Simulation summary

Crystal & Space group & Case & Functional & Remark & Result \\
\hline
SnGeSi$_2$O$_8$ & Imm2 & - & HSE06@PBE & - & theoretical largest gap near E$_F$ 4.559 eV; theoretical HOMO-LUMO energy gap ΔE$_{HL}$ 4.559 eV \\
Mo3ReS5Se3 & Pm, monoclinic & substitutional As impurity at the Se site (AsSe) (site 2 of 3), 1 in 6 & r²SCAN & doubtful & density of electronic states g(E) within roughly 0.4 eV on either side of the Fermi level 0.187 states/eV per atom \\